Calculated properties

We ran PBE on KLiTa2O6 (R3) (+2.4% biaxial strain in the (0001) plane) and found that its strain along the (0001) plane normal is -1.697 %.
We ran PBEsol on SnGe (P3m1) (+2.4% biaxial strain parallel to (0001)) and found that its strain along the (0001) plane normal is -1.174 %.
When TiSn3S7Te (R3m) (-0.75% biaxial strain in the (0001) plane) is calculated with PBE, the strain along the (0001) plane normal is 0.446 %.
We ran r²SCAN on Pt3Pd3GeSi2 (P-62m) (+3.6% biaxial strain in the (0001) plane) and found that its strain along the (0001) plane normal is -5.819 %.
We ran PBEsol on PbSnSeTe (R3m) (-2.4% biaxial strain in the (0001) plane) and found that its strain along the (0001) plane normal is 2.589 %.
When CdZn7Te8 (R3m) (-1% biaxial strain in the (0001) plane) is calculated with PBE, the strain along the (0001) plane normal is 0.597 %.
We ran PBE+D3(BJ) on HfSSe (P3m1) (-1% biaxial strain in the (0001) plane) and found that its strain along the (0001) plane normal is 0.373 %.
When GeSi2 (P-3m1) (+2.4% biaxial strain parallel to (0001)) is calculated with PBEsol, the strain along the (0001) plane normal is -0.936 %.
When WC (P6_3mc) (-1% biaxial strain parallel to (0001)) is calculated with r²SCAN, the strain along the (0001) plane normal is 1.029 %.
We ran PBEsol on InAlN2 (P3m1) (+3% biaxial strain parallel to (0001)) and found that its strain along the (0001) plane normal is -2.099 %.
We ran PBEsol on NaMoO2 (R-3m) (+1.2% biaxial strain parallel to (0001)) and found that its strain along the (0001) plane normal is -0.725 %.
When h-BN (P63/mmc) (+0.5% biaxial strain in the (0001) plane) is calculated with r2SCAN+rVV10, the strain along the (0001) plane normal is 0.097 %.